| formula | space group | system | functional | remark | distance between the Ru-Ru neighbours that the load stretches most (at 0% tensile strain) [Å] | distance between the Ru-Ru neighbours that the load stretches most (at 1.2% tensile strain) [Å] | distance between the Ru-Ru neighbours that the load stretches most (at 3% tensile strain) [Å] | distance between the Ru-Ru neighbours that the load stretches most (at 6% tensile strain) [Å] |
|---|---|---|---|---|---|---|---|---|
| Ru (ruthenium metal) | Fm-3m, cubic | in uniaxial strain normal to (100), lateral lattice held | DFT (r2SCAN) | run without spin, though a magnetic state lies lower at the highest stress | 2.676 | 2.692 | 2.717 | 2.758 |